First-principles data

At the r2SCAN level, chromium nitride (CrN) (P-6m2) shows a DOS within ~0.2 eV of E_F of 0.693 states/eV per atom, a mean carrier speed at the Fermi energy of 3.359 10⁵ m/s and an energy per atom referenced to the P63/mmc structure of 23.04 meV per atom.
At the r2SCAN level, Sc2MnNi3 (Cmmm) (+1.6% uniaxial deformation along [001]) shows a DOS within ~0.2 eV of E_F of 0.687 states/eV per atom, a spin polarisation near the Fermi level of -26.29 % and a maximum local spin moment of 3.763 Bohr magnetons.
According to LDA, A15 V3Ga (Pm-3n) (spins ferromagnetic) has a DOS within ~0.2 eV of E_F of 1.850 states/eV per atom.
According to PBEsol+SOC, Fe2Pd3Pt2Ni (Amm2) has a DOS within ~0.2 eV of E_F of 1.009 states/eV per atom, a maximum local spin moment of 2.910 Bohr magnetons and a maximum on-site orbital magnetic moment (absolute value) of 0.067 Bohr magnetons.
According to PBEsol, HfNb2WC3 (R3m) has a DOS within ~0.2 eV of E_F of 0.402 states/eV per atom.
According to PBEsol, Sr2PtZn (R3m) has a DOS within ~0.2 eV of E_F of 0.578 states/eV per atom.
According to HSE06, Zr3PdNiCuAl3 (P-6) (+1.5% biaxial strain in the (11-20) plane, other dimensions held) has a DOS within ~0.2 eV of E_F of 0.438 states/eV per atom, an energy difference ΔE with respect to the unstrained lattice of 7.085 meV per atom and a half-trace of the in-plane stress tensor (compression negative) of 4.308 GPa.
At the r2SCAN level, ordered Mg0.5Zn0.5Pt3 (Fm-3m) (-2.4% biaxial strain in (111), no Poisson relaxation) shows a DOS within ~0.2 eV of E_F of 0.801 states/eV per atom, an energy difference ΔE with respect to the unstrained lattice of 30.22 meV per atom and a half-trace of the in-plane stress tensor (compression negative) of -14.66 GPa.
According to r2SCAN, Ca3LaPd4 (P4/mmm) has a DOS within ~0.2 eV of E_F of 0.329 states/eV per atom, an isotropic shear modulus μ (Hill approximation) of 24.31 GPa, a Hill-averaged Young's modulus of 64.38 GPa, a C11 of 106.5 GPa, a C12 of 39.22 GPa and a C13 of 42.77 GPa.
According to HSE06, Ta4PdCu (P4/mmm) (remark: doubtful) has a DOS within ~0.2 eV of E_F of 0.695 states/eV per atom.
According to r2SCAN+rVV10, ZrSn2Te6 (P-3m1) has a DOS within ~0.2 eV of E_F of 0.279 states/eV per atom.
At the rSCAN level, HgSe2 (Fm-3m) (at the lattice parameters of ZnSe2) shows a DOS within ~0.2 eV of E_F of 0.644 states/eV per atom and a mean carrier speed at the Fermi energy of 7.567 10⁵ m/s.
At the PBEsol level, ZrAlNi6 (P4/mmm) shows a DOS within ~0.2 eV of E_F of 0.806 states/eV per atom, an isotropic shear modulus μ (Hill approximation) of 85.33 GPa, a Hill-averaged Young's modulus of 223.7 GPa, a C11 of 334.8 GPa, a C12 of 94.58 GPa and a C13 of 160.0 GPa.
According to HSE06, Fr2AgCl6 (Fm-3m) (at a pressure of 3 GPa) has a DOS within ~0.2 eV of E_F of 0.305 states/eV per atom.
According to PBEsol, Fe3Pd3Ni2 (Pmmm) has a DOS within ~0.2 eV of E_F of 0.724 states/eV per atom, a spin polarisation near the Fermi level of -60.59 %, a maximum local spin moment of 3.087 Bohr magnetons, a magnetocrystalline anisotropy energy E_MCA (positive favors an easy axis) of 0.028 meV per atom, a MCA energy density (+ easy axis, − easy plane) of 0.366 MJ/m³ and an element-resolved orbital moment for the most magnetic element of 0.067 Bohr magnetons.
According to HSE03, HfZrIr2Co2In2 (P-4m2) ((001) biaxial strain, ε = -2.4%) has a DOS within ~0.2 eV of E_F of 0.275 states/eV per atom, a spin polarisation near the Fermi level of 79.83 % and a maximum local spin moment of 1.616 Bohr magnetons.